First-principles data

r2SCAN gives a Zn atom (bonded to 4 O; 3.88 Å from the defect) at interstitial H (charge -1; as H on metal; nearest metals Zn at 1.6 Å, Zn at 1.7 Å, In at 2.3 Å, Ga at 3.3 Å and Zn at 3.5 Å) in a-InGaZnO$_{4}$ at a low density of 5.53 g/cm³ (remark: not checked against measurements; a learned potential made the glass; usually not the lowest form at this charge; without the cell's charged background, about 0.2 eV higher per unit of positive charge; with the core hole its sign may differ) a Zn 1s binding energy shift in the initial-state approximation, relative to the Zn mean in the pristine film of -0.34 eV and a Zn 1s binding energy shift in the initial-state approximation, relative to the same atom without the defect of 0.02 eV.